Compound	Case	Method	Remark	Si 2p CEBE (zero at E_F, scale calibrated to one measured line) [eV]
Ru(0001)/a-SiO₂/Ru(0001) stack with 1.1 extra O atoms per nm²	Si atom (bonded to 3 O at 1.65 to 1.73 Å and 1 Ru at 2.34 Å; 2.1 Å into the amorphous SiO2 from the electrode's outer plane) in a stack	PBEsol ΔSCF on r2SCAN geometries	atoms' shifts narrowly missed their lab check; one small model of the interface; the oxide's binding energies are probably too high	101.80